DFT results

Q: What does PBE+U give for Rb2Sb2Fe2O7 (P-3m1)?
A: The formation energy from the elements is -1.84 eV per atom.

Task: estimate the r2SCAN+rVV10 result for SbTaS4 (Cm) (remark: doubtful: it includes the strain energy of another functional's geometry).
Answer: formation energy from the elements -0.63 eV per atom

Task: estimate the PBEsol result for Co2Au3 (R-3m) (remark: doubtful: it includes the strain energy of another functional's geometry).
Answer: formation energy from the elements 0.29 eV per atom

Task: estimate the r2SCAN result for Pd4TaCaP4 (C2/m).
Answer: formation energy from the elements -0.59 eV per atom

Q: What does optB86b-vdW give for SnPb2GeF8 (P4mm) (remark: doubtful: it includes the strain energy of another functional's geometry)?
A: The formation energy from the elements is -2.41 eV per atom.

Q: What does PBEsol give for SnZnMn6C2 (P4/mmm)?
A: The formation energy from the elements is -0.08 eV per atom.

Task: estimate the PBEsol result for GaLaGe (P-6m2).
Answer: formation energy from the elements -0.77 eV per atom

Q: What does PBEsol give for ZrHf2CN2 (Imm2) (remark: doubtful: it includes the strain energy of another functional's geometry)?
A: The formation energy from the elements is -1.68 eV per atom.

Q: What does MACE-MPA-0 (machine-learned potential) give for Pd3Rb2Te4 (Fddd)?
A: The formation energy from the elements is -0.64 eV per atom.

Task: estimate the PBEsol result for Hf4TiO10 (C2/m).
Answer: formation energy from the elements -3.46 eV per atom

Task: estimate the SevenNet-0 (machine-learned potential) result for AlGaMn4P4 (C2/m) (remark: doubtful: it relaxed to a cell whose proportions differ from the given one's by over 8%).
Answer: formation energy from the elements -0.55 eV per atom

Q: What does PBE give for TiGe2 (titanium digermanide) (Immm)?
A: The formation energy from the elements is -0.28 eV per atom.

Q: What does PBEsol give for Ga2TeS (Ima2) (remark: doubtful: it includes the strain energy of another functional's geometry)?
A: The formation energy from the elements is -0.31 eV per atom.

Q: What does PBEsol give for InAu3Ge4 (P-3m1)?
A: The formation energy from the elements is 0.06 eV per atom.

Q: What does PBEsol give for GaAlAs2 (Cm)?
A: The formation energy from the elements is -0.37 eV per atom.

Q: What does PET-OMat-S (machine-learned potential) give for PtTaMn6N2 (P4/mmm)?
A: The formation energy from the elements is -0.31 eV per atom.